With r2SCAN+rVV10 shifted to the HSE06 gap, we obtain for C7H16N2O4 (P21) a refractive index at 589 nm (at 17° from a) of 1.54, a refractive index at 589 nm (at 38° from c) of 1.63 and a refractive index at 589 nm (along b) of 1.64. With r2SCAN+rVV10 shifted to the HSE06 gap, we obtain for monoclinic PbTl2GeCl6 (C2/m) a refractive index at 589 nm (nearly perpendicular to the bc plane) of 2.27, a refractive index at 589 nm (along b) of 2.29 and a refractive index at 589 nm (at 10° from c) of 2.34. Calculations on trigonal Ti3NiZnMgO9 (P3) with r2SCAN+U shifted to the HSE06 gap yield a refractive index at 589 nm (across c) of 2.28 and a refractive index at 589 nm (along c) of 2.12. With r2SCAN+rVV10 shifted to the HSE06 gap, we obtain for orthorhombic C2H2O4 (Pbca) a refractive index at 589 nm (along a) of 1.64, a refractive index at 589 nm (along b) of 1.72 and a refractive index at 589 nm (along c) of 1.56.